Q: What does HSE06 on r2SCAN geometries give for an O atom (bonded to 1 In, 1 Ga and 1 Zn; 3.58 Å from the defect) at an O vacancy (charge 0; the missing O was bonded to 1 Ga and 2 Zn; nearest metals Ga at 1.4 Å, Zn at 1.6 Å, Zn at 2.4 Å, Zn at 3.2 Å and In at 3.5 Å) in amorphous InGaZnO4 of low density (5.24 g/cm³) (remark: such values missed their lab check; a learned potential made the glass)?
A: The ¹⁷O C_Q is 5.55 MHz.